DFT results

PBEsol + harmonic transition-state theory on rescaled r2SCAN geometries and vibrations gives migration of the P interstitial in tantalum nitride (TaN) (space group P-62m) (P on the N site with that atom kicked out in the ground state, along the fastest diffusion direction, [001], PH3 and H2 at 1 bar each, assuming a dilute solution and no compound formation) (remark: not checked against measurements; the small cell strains the interstitial, raising its energy; the small cell strains the saddle, raising its energy; one saddle of the network is mostly a move of host atoms, with an assumed prefactor; a lower path may have been missed) a log10 permeability in atoms/(m·s) at 100 °C of -102.4, a log10 permeability in atoms/(m·s) at 400 °C of -46.9 and a log10 permeability in atoms/(m·s) at 800 °C of -21.0.
r2SCAN+rVV10 + harmonic transition-state theory on rescaled r2SCAN geometries and vibrations predicts that He migration by the interstitial mechanism in VSi2 (space group P6222) (in the fastest direction, along [001], under 1 bar of He, as if the solution stayed dilute and no compound formed) (remark: not checked against measurements; rough, as the barrier is comparable to kT; reaching this path from the most stable site may cost more) has a log10 permeability in atoms/(m·s) at 100 °C of -56.8, a log10 permeability in atoms/(m·s) at 400 °C of -24.3 and a log10 permeability in atoms/(m·s) at 800 °C of -9.2.
r2SCAN+rVV10 + harmonic transition-state theory on rescaled r2SCAN geometries and vibrations predicts that migration of the S interstitial in titanium disilicide (TiSi2) (space group Cmcm) (via kick-out of Si by S, along the fastest direction [001], p(H2S) = p(H2) = 1 bar, assuming a dilute solution and no compound formation) (remark: not checked against measurements; an unconverged hop may be higher) has a log10 permeability in atoms/(m·s) at 100 °C of -58.8, a log10 permeability in atoms/(m·s) at 400 °C of -23.8 and a log10 permeability in atoms/(m·s) at 800 °C of -7.4.